DFT results

## hexagonal Hf₅Pb₃B in P6₃/mcm, hexagonal, (10-10) face
RPBE results
remark: on (10−10), next to Hf
activation barrier E_a for H₂O(ads) dissociation calculated with the RPBE functional: 0.55 eV
RPBE transition-state energy for H₂O dissociation: -0.011 eV

## triclinic BaLaZnRuO₆ in P1, triclinic
r²SCAN results
bulk modulus K: 151 GPa